DFT results

When Y,Mo-codoped polar orthorhombic ZrO2 (Pca2₁) with 6.25% Y and 3.12% Mo on the cation sites (cell and ions relaxed to zero stress, single Zr29Y2MoO64 SQS cell) is calculated with r2SCAN, the mean static permittivity (at fixed strain) is 28.0, the static permittivity along the long axis a (at fixed strain) is 22.5, the static permittivity along b (at fixed strain) is 30.4 and the static permittivity along the polar axis c (at fixed strain) is 31.1.
We ran LDA on tetragonal (P42/nmc) HfO2 with Si on 3.12% of the cation sites and Ce on 3.12% of the cation sites (stress-free, one quasi-random Hf30SiCeO64 cell) (remark: the same calculation in r2SCAN+rVV10 missed its lab check; the tetragonal cell is distorted, and is tetragonal only on average) and found that its mean static permittivity (at fixed strain) is 29.5, its lowest principal static permittivity (at fixed strain) is 19.7, its middle principal static permittivity (at fixed strain) is 30.6 and its highest principal static permittivity (at fixed strain) is 38.2.
We ran r2SCAN on P21/c ZrO2 with 12.5% of the cations replaced by Y, charge-balanced by O vacancies at 3.12% site concentration (in-plane cell vectors of the polar phase's (001) plane scaled by 0% biaxial strain, own orientation of lowest energy, one special quasi-random Zr28Y4O62 cell) (remark: not checked against measurements) and found that its mean static permittivity (at fixed strain) is 19.7, its static permittivity normal to the film (at fixed strain, with its long axis along the film's normal and its twofold axis in the film's plane) is 17.2, its mean optical permittivity is 4.69, its lowest principal static permittivity (at fixed strain) is 17.0, its middle principal static permittivity (at fixed strain) is 20.9 and its highest principal static permittivity (at fixed strain) is 21.4.
We ran r²SCAN+rVV10 with PBEsol's Born charges and ε∞ on perovskite CaTiO3 with 1 Mg for Ti and 1 W for Ti in 8 formula units (lowest arrangement found, stress-free, space group P1, pseudocubic axes a ≤ b ≤ c, single domain at 0 K and fixed strain) (remark: this method missed its lab check; functionals disagree over twofold along one direction; the cell is polar, so this may be a frozen ferroelectric's response; r2SCAN+rVV10 overestimates undoped CaTiO3's permittivity) and found that its mean static permittivity is 167, its static permittivity along a is 110, its static permittivity along b is 247 and its static permittivity along c is 145.
We ran LDA on tetragonal (P42/nmc) HfO2:Y with Y at a cation-site fraction of 12.5% and compensating V_O at an O-site fraction of 3.12% (in-plane cell vectors of the polar phase's (001) plane scaled by -2% biaxial strain, own orientation of lowest energy, one special quasi-random Hf28Y4O62 cell) (remark: the same calculation in r2SCAN+rVV10 missed its lab check; the tetragonal cell is distorted, and is tetragonal only on average) and found that its mean static permittivity (at fixed strain) is 28.0, its static permittivity normal to the film (at fixed strain, with its fourfold axis along the film's normal) is 26.8, its lowest principal static permittivity (at fixed strain) is 25.4, its middle principal static permittivity (at fixed strain) is 27.4 and its highest principal static permittivity (at fixed strain) is 31.1.
When tetragonal (P42/nmc) ZrO2 with Y on 3.12% of the cation sites and Cl on 1.56% of the anion sites (stress-free, one quasi-random Zr31YO63Cl cell) is calculated with LDA (remark: the same calculation in r2SCAN+rVV10 missed its lab check; the cell is held, and may deform if free), the mean static permittivity (at fixed strain) is 44.9, the lowest principal static permittivity (at fixed strain) is 20.9, the middle principal static permittivity (at fixed strain) is 52.8 and the highest principal static permittivity (at fixed strain) is 60.9.
When tetragonal (P42/nmc) ZrO2 with Se on 3.12% of the anion sites (stress-free, Zr32O62Se2 cell) is calculated with r2SCAN (remark: the same calculation in r2SCAN+rVV10 missed its lab check; the tetragonal cell is distorted, and is tetragonal only on average; the cell is held, and may deform if free), the mean static permittivity (at fixed strain) is 43.1, the lowest principal static permittivity (at fixed strain) is 21.0, the middle principal static permittivity (at fixed strain) is 46.6 and the highest principal static permittivity (at fixed strain) is 61.8.
When perovskite CaTiO3 with 1 C for Ti in 8 formula units (stress-free, space group P1, pseudocubic axes a ≤ b ≤ c, single domain at 0 K and fixed strain) is calculated with r²SCAN+rVV10 with PBEsol's Born charges and ε∞ (remark: this method missed its lab check; the cell is polar, so this may be a frozen ferroelectric's response; r2SCAN+rVV10 overestimates undoped CaTiO3's permittivity), the mean static permittivity is 84.6, the static permittivity along a is 72.8, the static permittivity along b is 90.3 and the static permittivity along c is 90.7.
When anatase TiO2 with 1 Sc for Ti and 1 P for Ti in 16 formula units (lowest arrangement found, stress-free, space group P1, the ideal anatase cell's axes a ≤ b, single domain at 0 K and fixed strain) is calculated with r²SCAN+rVV10 with PBEsol's Born charges and ε∞ (remark: this method missed its lab check; the cell is polar, so this may be a frozen ferroelectric's response), the mean static permittivity is 54.1, the static permittivity along a is 70.4, the static permittivity along b is 68.8 and the static permittivity along c is 23.2.
We ran PBEsol on an anatase TiO2 supercell of 16 formula units with 1 Nd and 1 Ta substituting for Ti (lowest-energy arrangement identified, zero stress, space group P1, ideal anatase setting with a ≤ b, monodomain, clamped (constant-strain) response at 0 K) (remark: the same calculation in r2SCAN+rVV10 missed its lab check; functionals disagree over twofold along one direction; functionals disagree on whether it's polar; the cell is polar, so this may be a frozen ferroelectric's response) and found that its mean static permittivity is 42.8, its static permittivity along a is 44.0, its static permittivity along b is 57.8 and its static permittivity along c is 26.7.
We ran r2SCAN on Mg,Nb-codoped polar orthorhombic ZrO2 (Pca2₁) with 6.25% Mg and 12.5% Nb on the cation sites (cell and ions relaxed to zero stress, single Zr26Nb4Mg2O64 SQS cell) and found that its mean static permittivity (at fixed strain) is 28.3, its static permittivity along the long axis a (at fixed strain) is 23.1, its static permittivity along b (at fixed strain) is 30.5 and its static permittivity along the polar axis c (at fixed strain) is 31.3.
When P42/nmc tetragonal HfO2 containing 3.12% calcium and 3.12% molybdenum on the metal sites (cell and ions relaxed to zero stress, single Hf30CaMoO64 SQS cell) is calculated with HSE06 (remark: the same calculation in r2SCAN+rVV10 missed its lab check; the tetragonal cell is distorted, and is tetragonal only on average; linear only in small fields), the mean static permittivity (at fixed strain) is 44.1, the lowest principal static permittivity (at fixed strain) is 21.1, the middle principal static permittivity (at fixed strain) is 48.2 and the highest principal static permittivity (at fixed strain) is 62.9.
We ran LDA on P21/c Hf0.5Zr0.5O2 co-doped with 6.25% La on the cation sublattice and 3.12% H on the anion sublattice (cell and ions relaxed to zero stress, single Hf15Zr15La2O62H2 SQS cell) and found that its mean static permittivity (at fixed strain) is 19.0, its lowest principal static permittivity (at fixed strain) is 15.8, its middle principal static permittivity (at fixed strain) is 19.8 and its highest principal static permittivity (at fixed strain) is 21.5.
When perovskite CaTiO3 with 1 Na for Ca and 1 Nb for Ti in 8 formula units (one quasi-random cell, stress-free, space group P1, pseudocubic axes a ≤ b ≤ c, single domain at 0 K and fixed strain) is calculated with LDA (remark: the same calculation in r2SCAN+rVV10 missed its lab check; the perovskite cell's tilts and polarity may come from its cation order; the cell is polar, so this may be a frozen ferroelectric's response; r2SCAN+rVV10 overestimates undoped CaTiO3's permittivity), the mean static permittivity is 162, the static permittivity along a is 151, the static permittivity along b is 235 and the static permittivity along c is 100.
We ran r²SCAN+rVV10 on monoclinic (P21/c) HfO2 with La on 6.25% of the cation sites and W on 3.12% of the cation sites (stress-free, one quasi-random Hf29La2WO64 cell) and found that its mean static permittivity (at fixed strain) is 18.8, its lowest principal static permittivity (at fixed strain) is 15.1, its middle principal static permittivity (at fixed strain) is 19.8 and its highest principal static permittivity (at fixed strain) is 21.6.
We ran LDA on 2 Ga_Mg + 1 V_Mg in 16-formula-unit rock-salt MgO (lowest-energy arrangement found, stress-free, space group I4/mmm, pseudocubic axes with a ≤ b ≤ c, single domain at 0 K, clamped strain) (remark: the same calculation in r2SCAN+rVV10 missed its lab check; r2SCAN+rVV10 misses the rise in permittivity seen in real (Be,Mg)O films) and found that its mean static permittivity is 11.3, its static permittivity along a is 9.95, its static permittivity along b is 9.95 and its static permittivity along c is 13.9.